Calculated properties

Crystal & Case & Method & Remark & new Ga-N bond length in the product [angstrom] \\
\hline
α-cristobalite SiO2(101) with 4.9 NH2 per nm² & reaction N-H* + GaMe3 → N-GaMe2* + CH4 (first ligand exchange), 1.63 nm² cell & r²SCAN+rVV10 & the surface is metastable, as it has a lower form & 1.85 \\